Computed values

DFT-PBEsol predicts that Li4CuNBrCl (Imm2, no. 44) (+0.5% biaxial strain parallel to (010)) has an elastic strain energy of 0.291 meV atom⁻¹ and a mean biaxial stress (tension positive) of 0.576 GPa.

MACE-MPA-0 (machine-learned potential) predicts that Co4Si (I4/m, no. 87) (uniaxially strained by -1.5% along [001], zero transverse strain) has an elastic strain energy of 2.372 meV atom⁻¹ and a longitudinal stress in uniaxial tension (+) or compression (−) of -4.859 GPa.

PET-OMat-S (machine-learned potential) predicts that Sc2NbZn (P4/mmm) (-2.4% biaxial strain in the (100) plane) has an elastic strain energy of 10.35 meV atom⁻¹ and a mean biaxial stress (tension positive) of -3.467 GPa.

DFT-PBEsol gives ZrAl3-type Pd3In (I4/mmm, no. 139) (-1% biaxial strain parallel to (100)) an elastic strain energy of 2.030 meV atom⁻¹ and a mean biaxial stress (tension positive) of -2.107 GPa.

DFT-PBEsol predicts that CaO (calcia) (+3% [110] uniaxial strain) has an elastic strain energy of 6.924 meV atom⁻¹ and a longitudinal stress in uniaxial tension (+) or compression (−) of 5.432 GPa.

DFT-HSE06 gives TaMo5 (Cmmm) (+2% biaxial strain in the (001) plane) (remark: doubtful) an elastic strain energy of 16.52 meV atom⁻¹.

DFT-PBEsol predicts that tetragonal hafnium dioxide (+1.5% biaxial strain parallel to (110)) has an elastic strain energy of 6.033 meV atom⁻¹ and a mean biaxial stress (tension positive) of 6.111 GPa.

r2SCAN+D3(BJ)-ATM gives TiSi3C4 (Pmm2, no. 25) (+1% biaxial strain parallel to (001)) an elastic strain energy of 2.378 meV atom⁻¹ and a mean biaxial stress (tension positive) of 3.449 GPa.